DFT results

intermetallic ZrV2Al2 (P4/mbm, No. 127) by vdW-DF2 => heat of formation -0.2 eV/atom
barium titanium phosphide (BaTi2P2) (I4/mmm, No. 139) by SOGGA11 => heat of formation -1.2 eV/atom
intermetallic TiRhAl2 (P4/mmm, No. 123) by DFT-HSE06 (remark: doubtful: it includes the strain energy of another functional's geometry) => heat of formation -0.9 eV/atom
Ba2MgCdPt4In2 (C222, No. 21) by DFT-r2SCAN => heat of formation -0.8 eV/atom
SrSnP2O8 (P-3, No. 147) by DFT-PBEsol => heat of formation -2.4 eV/atom
KGeP (R3m, No. 160) by RPA@r²SCAN => heat of formation -0.4 eV/atom
intermetallic Au3Cu2Ag (C2/m, No. 12) by AM05 (remark: doubtful: it includes the strain energy of another functional's geometry) => heat of formation 0.0 eV/atom
titanium niobium silicide (Ti3NbSi8) (Cm, No. 8) by DFT-PBEsol => heat of formation -0.6 eV/atom